First-principles data

formula & symmetry & case & theory & remark & result \\
\hline
Nb12MoAl3 & No. 47 & Hg replacing Al (HgAl) (site 1 of 2), 1 in every 6 substituted & DFT (r2SCAN) & - & electronic DOS in a window of about ±0.4 eV centered on the Fermi energy 0.923 states/eV per atom \\
Sr2AuIn7 & No. 99 & neutral N at an interstitial site (N(i)), 30-site supercell & hybrid DFT (HSE06) & - & electronic DOS in a window of about ±0.4 eV centered on the Fermi energy 0.278 states/eV per atom \\
W3MoSe4Te4 & Pm & Br substituting for Te (site 3 of 4), 25% Br & rev-vdW-DF2 & - & electronic DOS in a window of about ±0.4 eV centered on the Fermi energy 0.301 states/eV per atom \\
YRhPtSi2 & P4/nmm & neutral Pt-on-Y antisite, 40-atom cell & hybrid DFT (HSE06) & - & electronic DOS in a window of about ±0.4 eV centered on the Fermi energy 0.257 states/eV per atom \\
Cr4GeSe8 & No. 216 & neutral Se antisite on the Cr site (SeCr), 26-site supercell & hybrid DFT (HSE06) & - & electronic DOS in a window of about ±0.4 eV centered on the Fermi energy 0.107 states/eV per atom; spin polarisation near the Fermi level 9.50 %; M_tot per cell 20.27 Bohr magnetons; largest local spin magnetic moment μ_spin 3.112 Bohr magnetons \\
Ti10Ga3As3 & No. 189 & - & DFT (r2SCAN) & - & electronic DOS in a window of about ±0.4 eV centered on the Fermi energy 0.688 states/eV per atom \\
AuNiBi2 & No. 164 & neutral Au antisite on the Ni site (AuNi), 36-site supercell & mBEEF & doubtful & electronic DOS in a window of about ±0.4 eV centered on the Fermi energy 0.459 states/eV per atom \\
CaLa3In12 & No. 123 & neutral In antisite on the La site (InLa) (site 2 of 2), 32-site supercell & SOGGA11 & - & electronic DOS in a window of about ±0.4 eV centered on the Fermi energy 0.472 states/eV per atom \\
Ti7TaC4 & R3m & W substituting for Ta, 1 in 4 & vdW-DF3-opt2 & - & electronic DOS in a window of about ±0.4 eV centered on the Fermi energy 0.605 states/eV per atom \\
Y2PtAl6Ge4 & R-3m & Zn substituting for Ge (7-fold site), 1 in 16 & r²SCAN+rVV10 & doubtful & electronic DOS in a window of about ±0.4 eV centered on the Fermi energy 0.208 states/eV per atom \\
bcc chromium metal & - & - & DFT (LDA) & - & electronic DOS in a window of about ±0.4 eV centered on the Fermi energy 0.774 states/eV per atom \\
NbW3Se6Te2 & No. 156 & neutral W antisite on the Te site (WTe) (site 2 of 2), 36-site supercell & DFT (LDA) & - & electronic DOS in a window of about ±0.4 eV centered on the Fermi energy 0.323 states/eV per atom \\
MgZr4Se8 & No. 12 & S replacing Se (SSe) (site 1 of 3), 1 in every 16 substituted & GFN1-xTB (tight binding) & doubtful: it relaxed to a cell whose proportions differ from the given one's by over 8% & electronic DOS in a window of about ±0.4 eV centered on the Fermi energy 1.944 states/eV per atom \\
Zr3Nb2Sn3 & No. 193 & Cd replacing Sn (CdSn), 1 in every 12 substituted & hybrid DFT (HSE06) & - & electronic DOS in a window of about ±0.4 eV centered on the Fermi energy 0.489 states/eV per atom \\
LaPt4Zn2Al & No. 166 & - & DFT (PBEsol) & - & electronic DOS in a window of about ±0.4 eV centered on the Fermi energy 0.434 states/eV per atom \\
Co2Pt2Ni3 & No. 160 & Cu replacing Ni (CuNi) (site 2 of 3), 16.7% Cu substitution & DFT (PBEsol) & - & electronic DOS in a window of about ±0.4 eV centered on the Fermi energy 1.142 states/eV per atom; spin polarisation near the Fermi level -62.02 %; largest local spin magnetic moment μ_spin 1.868 Bohr magnetons \\